crystal, space group, method, result
LiHgSbS3, "Cc, No. 9", r²SCAN+rVV10, minimum optical vibrational frequency 28 cm^-1; highest zone-centre phonon wavenumber with the longitudinal-optical (LO) correction 370 cm^-1; total bandwidth of hyperbolic dispersion 192 cm^-1
K6PdTe2, "Immm, No. 71", r²SCAN+rVV10, minimum optical vibrational frequency 49 cm^-1; highest zone-centre phonon wavenumber with the longitudinal-optical (LO) correction 139 cm^-1
Al(N3)Cl2, "P-1, No. 2", r²SCAN+rVV10, minimum optical vibrational frequency 101 cm^-1; highest zone-centre phonon wavenumber with the longitudinal-optical (LO) correction 2383 cm^-1; total bandwidth of hyperbolic dispersion 412 cm^-1; wavenumber of the lowest infrared-active vibration 196 cm^-1
zinc uranate, "Imma, No. 74", r²SCAN+rVV10, minimum optical vibrational frequency 66 cm^-1; highest zone-centre phonon wavenumber with the longitudinal-optical (LO) correction 784 cm^-1; total bandwidth of hyperbolic dispersion 495 cm^-1
LiAgZnS2, "P2/m, No. 10", r²SCAN+rVV10, minimum optical vibrational frequency 22 cm^-1; highest zone-centre phonon wavenumber with the longitudinal-optical (LO) correction 442 cm^-1; frequency ω for in-phase motion of silver and its periodic copies 62 cm^-1
RaPb2Cl6, "Immm, No. 71", r²SCAN+rVV10, minimum optical vibrational frequency 22 cm^-1; phonon ω_max 202 cm^-1
zircon scandium vanadate, -, r²SCAN+rVV10, minimum optical vibrational frequency 95 cm^-1; highest zone-centre phonon wavenumber with the longitudinal-optical (LO) correction 982 cm^-1
indium(III) sulfide, "Pbcn, No. 60", r²SCAN+rVV10, minimum optical vibrational frequency 60 cm^-1; highest zone-centre phonon wavenumber with the longitudinal-optical (LO) correction 366 cm^-1
RbVTeO6, "Ima2, No. 46", r²SCAN+rVV10, minimum optical vibrational frequency 43 cm^-1; highest zone-centre phonon wavenumber with the longitudinal-optical (LO) correction 1008 cm^-1; frequency ω for in-phase motion of rubidium and its periodic copies 65 cm^-1
PbSb2O6-type calcium metaantimonate, "P-31m, No. 162", r²SCAN+rVV10, minimum optical vibrational frequency 140 cm^-1; highest zone-centre phonon wavenumber with the longitudinal-optical (LO) correction 713 cm^-1; total bandwidth of hyperbolic dispersion 148 cm^-1
NbO2(ClO2), "Cc, No. 9", r²SCAN+rVV10, minimum optical vibrational frequency 37 cm^-1; highest zone-centre phonon wavenumber with the longitudinal-optical (LO) correction 940 cm^-1; total bandwidth of hyperbolic dispersion 661 cm^-1; wavenumber of the lowest infrared-active vibration 37 cm^-1
K10Na9Cl19, C2/m, r²SCAN+rVV10, minimum optical vibrational frequency 41 cm^-1; highest zone-centre phonon wavenumber with the longitudinal-optical (LO) correction 247 cm^-1; frequency ω for in-phase motion of sodium and its periodic copies 126 cm^-1
Ta2O3BrCl3, Cm, r²SCAN+D4, minimum optical vibrational frequency 49 cm^-1; highest zone-centre phonon wavenumber with the longitudinal-optical (LO) correction 949 cm^-1; total bandwidth of hyperbolic dispersion 707 cm^-1; wavenumber of the lowest infrared-active vibration 71 cm^-1
PbSnTe2, "R-3m, No. 166", r²SCAN+rVV10, minimum optical vibrational frequency 15 cm^-1; highest zone-centre phonon wavenumber with the longitudinal-optical (LO) correction 126 cm^-1
KNi3In5, "P6/mmm, No. 191", r2SCAN, minimum optical vibrational frequency 62 cm^-1; ω_max(Γ) without LO-TO splitting 267 cm^-1; ν(K) with the other atoms fixed 81 cm^-1
K2HgO2, "I4/mmm, No. 139", r²SCAN+rVV10, minimum optical vibrational frequency 78 cm^-1; highest zone-centre phonon wavenumber with the longitudinal-optical (LO) correction 702 cm^-1; frequency ω for in-phase motion of potassium and its periodic copies 141 cm^-1